Computed values

Formula & Symmetry & Case & Functional & Remark & Result \\
\hline
cristobalite-like GeSe2 & I-42d & La_Ge & DD-RSH-CAM & - & displacement of the La atom from the lattice site (charge +1) 2.46 Å \\
rutile SnO2 & P42/mnm & Sb_Sn–V_Sn, most stable configuration of each charge state & DD-r2SCAN & not checked against measurements & transition level above valence band (-2/-3) 2.84 eV; pressure coefficient of the transition level's height above the valence band (-2/-3) 8 meV/GPa; pressure coefficient of the transition level's depth below the conduction band (-2/-3) 46 meV/GPa \\
O vacancy near the amorphous Hf0.5Zr0.5O2/amorphous SiO2 interface & - & 1.9 Å into the amorphous SiO2 from interface 1, total charge 0, reaction: Si-Si + H2 → Si-H + H-Si & r2SCAN & one path at one site in one model; may include a change elsewhere in the stack; only H's modes are counted; not checked against measurements & zero-point correction to the forward barrier (with hydrogen) 0.023 eV; zero-point correction to the forward barrier (with deuterium) 0.016 eV; zero-point correction to the reverse barrier (with hydrogen) -0.125 eV; zero-point correction to the reverse barrier (with deuterium) -0.088 eV; zero-point correction to the reaction energy (with hydrogen) 0.148 eV; zero-point correction to the reaction energy (with deuterium) 0.105 eV \\
loss of one H atom from adsorbed CH2CHCH2 to the surface, forming CH2CHCH* and H*, on Al-terminated NiAl(100) & - & - & harmonic transition-state theory on RPBE//rev-vdW-DF2 & - & log10 of the forward rate constant in s⁻¹ (200 °C) 1.5; log10 of the forward rate constant in s⁻¹ (300 °C) 3.6; log10 of the forward rate constant in s⁻¹ (400 °C) 5.1; log10 of the backward rate constant in s⁻¹ (300 °C, per site at unit coverages) 3.3 \\
polar o-phase (Pca21) Hf0.5Zr0.5O2 (111) layer between two grounded Pt (111) contacts & - & 6 cation planes thick, ordered alloy, fcc Pt strained to fit the film, abrupt single-domain model, polarization counted from cubic fluorite, with Al in place of all the outermost cations and 1/2 O removed for each outermost cation at its top interface, polarized away from the top interface & r2SCAN+rVV10 & not checked against measurements; an electrode reconstructed; an electrode reconstructed in the reference capacitor & shift of the top interface's electron barrier from the stoichiometric interface's 0.01 eV \\
OH-terminated m-HfO2(001) (7.6 bridging OH nm⁻²) & - & surface Hf atom (bonded to 6 O, and to S of the adsorbate; 1.1 Å below the adsorbate-free surface's top heavy atom) beside intact adsorbed H2S, adsorbed at an areal density of 0.95/nm² & PBEsol ΔSCF on r2SCAN+rVV10 geometries & its lab check passed, but had no case like this; less sure for a transition metal in a compound & core-level Hf 4f7/2 binding-energy shift (relative to the substrate's own line) -0.01 eV \\
VN & P-6m2 & migration of the F interstitial, via kick-out of N by F, at the rate-limiting saddle point for 3D diffusion, F coordinated by 3 V and 2 N, host N off-lattice & r2SCAN & - & Bader charge of F -0.74 e; Bader volume of F 7.0 Å³ \\
hydroxylated bixbyite Y2O3(111), with 3.1 bridging OH per nm² & - & band of the bend of OH bonded to three Y (the lower in wavenumber of 2 such; one mode per cell) at the reacting site after the step O-H* + MoO2Cl2 → O-MoO2Cl* + HCl, 1.9 nm² cell & r2SCAN+rVV10 & such values missed their lab check in r2SCAN+rVV10; the product may have lower forms & harmonic wavenumber 489 cm-1; harmonic wavenumber with D in place of H 392 cm-1 \\
a-In-Ga-O (cation ratio In:Ga = 1:2) & - & O atom (bonded to 1 In and 2 Ga; to 2 In and 1 Ga without the defect; 1.58 Å from the defect) at an O vacancy (charge +2; the missing O was bonded to 2 Ga; nearest metals Ga at 1.9 Å, Ga at 2.7 Å, Ga at 2.8 Å, In at 2.8 Å and Ga at 3.1 Å) & LAK on r2SCAN geometries & such values missed their lab check; a learned potential made the glass & quadrupole coupling C_Q of ¹⁷O 4.53 MHz \\
surface reaction Si3H8(ad) → SiH3SiHSiH3(ad) + H(ad) on the Si termination of tetragonal WSi2(112) in the presence of preadsorbed Si (9.6 atoms per nm²) & - & slab area 1.24 × 10⁻¹⁴ cm² per cell & RPBE//rev-vdW-DF2 & the surface itself rearranges & reverse activation barrier from the separately adsorbed products 1.61 eV \\
reactant complex (RC) of the protolysis TaH2F3(g) + H2(g) → TaH3F2(g) + HF(g) & - & in the singlet electronic state & ωB97M-V//ωB97X-D3(BJ) & not checked against measurements & enthalpy at 298 K relative to the separated reactants -22.0 kJ/mol \\
bilayer of WSiGeN4 (N-Si-N-W-N-Ge-N from the bottom) on MoSi2N4 with its upper layer shifted 5/6 of the cell's long diagonal from AbBcBbA AcCbCcA stacking & - & sites lettered from the bottom, anions in capitals, strained to a common lattice, AbBcBbA BaAcAaB is at 1/3 & r2SCAN+rVV10 & not checked against measurements & energy relative to AbBcBbA BaAcAaB stacking 65.18 meV per unit cell; interlayer spacing between the facing atomic planes 3.294 Å; electrostatic potential step (vacuum above minus below) -556.8 mV \\
single adatom of Cu on the Ru(0001) substrate capped with one pseudomorphic Co layer & - & - & transition-state theory on r2SCAN+rVV10 with PBEsol's prefactor & not checked against measurements; a lower site may have been missed; the program warned about an electronic state; the added element's arrangement is assumed & rate per path of hopping in the easiest direction (25 °C) 4.6e+10 s⁻¹; rate per path of hopping in the easiest direction (100 °C) 1e+11 s⁻¹ \\
uncovered hexagonal La2O3(0001) & - & band of the Si-O stretch of O bonded to three La and Si (mixed with the rock of CH3 bonded to Si; skeletal bend at La bonded to six O; the lower in wavenumber of 2 such; one mode per cell) at the reacting site after the step SiMe3(NMe2) → SiMe3* + NMe2*, computational cell 1.2 nm² in area & PBEsol & such values missed their lab check in r2SCAN+rVV10; the product may have lower forms & harmonic wavenumber 776 cm-1 \\
bare Ta(110) & - & ordered monolayer of the carboxylic acid C3H6O2 (R-COOH → RCOO* + ½ H2, R = ethyl), 4.35 molecules per nm², 1 per cell & BEEF-vdW on rev-vdW-DF2 geometries & this kind of calculation missed its lab check; such changes were mostly too negative; a carboxylate has bent over, and binds through its carbon too & change in work function on coating -1.51 eV \\
ordered GeSe$_{0.25}$S$_{0.75}$ & P-1, triclinic & Gd atom occupying a Ge lattice site, ordered-alloy cell, site 2i, S coordination number 3, mean interatomic distance to these S atoms 2.44 Å & DD-RSH-CAM + a hydrogenic model with r2SCAN's band mass & this method missed its lab check; 4f levels left out & transition level above valence band (+1/0) 1.54 eV; transition level below conduction band (+1/0) 0.03 eV \\